First-principles data

Compound	Case	Method	Remark	Result
a-InGaZnO4 cooled at a rate of 270 × 10¹² K/s	O atom (bonded to 3 In and 1 Zn; 2.78 Å from the defect) at an O vacancy (charge 0; the missing O was bonded to 2 In and 2 Zn; nearest metals In at 1.4 Å, Zn at 2.0 Å, Zn at 2.0 Å, Zn at 3.3 Å and Ga at 3.3 Å)	LAK on r²SCAN geometries	such values missed their lab check; a learned potential made the glass; the structure isn't a minimum in HSE06; includes a lasting rearrangement of the glass	¹⁷O C_Q -2.89 MHz
a-InGaZnO (In:Ga:Zn = 2:2:1)	O atom (bonded to 2 In and 1 Zn; 3.60 Å from the defect) at interstitial H (charge -1; as H on metal; nearest metals In at 1.9 Å, In at 2.0 Å, In at 2.8 Å, In at 3.1 Å and In at 3.4 Å)	r2SCAN	such values missed their lab check; a learned potential made the glass; usually not the lowest form at this charge	¹⁷O C_Q 6.50 MHz; quadrupolar asymmetry parameter ηQ 0.34
amorphous In-Ga-Zn oxide (In:Ga:Zn = 2:1:2)	O atom (bonded to 1 In, 1 Ga and 1 Zn; 3.27 Å from the defect) at an O vacancy (charge +2; the missing O was bonded to 2 Ga and 1 Zn; nearest metals Zn at 2.1 Å, Ga at 2.3 Å, Ga at 2.8 Å, Zn at 3.1 Å and In at 3.1 Å)	HSE06 on r²SCAN geometries	such values missed their lab check; a learned potential made the glass	¹⁷O C_Q 4.22 MHz
a-InGaZnO (In:Ga:Zn = 3:1:1)	O atom (bonded to 3 In; 3.95 Å from the defect) at interstitial H (charge +1; as a hydroxyl; nearest metals In at 2.4 Å, In at 2.5 Å, In at 2.6 Å, Ga at 3.1 Å and In at 3.1 Å)	r2SCAN	such values missed their lab check; a learned potential made the glass	¹⁷O C_Q 4.32 MHz; quadrupolar asymmetry parameter ηQ 0.58